Calculations on an In atom (neighbours O at 2.07, 2.11, 2.14, 2.17 and 2.20 Å; nearest metal Zn at 3.06 Å; 2.31 Å from the defect) at an O vacancy (charge +2; the missing O was bonded to 2 In, 1 Ga and 1 Zn; nearest metals In at 2.3 Å, Zn at 2.4 Å, In at 2.5 Å, Ga at 2.8 Å and Zn at 3.3 Å) in amorphous InGaZnO4 (a-InGaZnO4) with r²SCAN (remark: not checked against measurements; a learned potential made the glass; without the cell's charged background, about 0.2 eV higher per unit of positive charge; with the core hole its sign may differ) yield an initial-state In 1s binding-energy shift (relative to its element's mean in the defect-free film) of 0.52 eV and an initial-state In 1s binding-energy shift (relative to the same atom without the defect) of 0.51 eV.